compound & symmetry & case & method & remark & result \\
\hline
HBiSe2O6 & Cc & sheet, 1 layer & r2SCAN+D3(BJ) & doubtful & VBM depth below vacuum 6.23 eV \\
GaAl2P3 & P3m1 & - & r2SCAN meta-GGA & - & theoretical max. energy gap near E$_{F}$ 1.950 eV; theoretical HOMO-LUMO gap 1.950 eV \\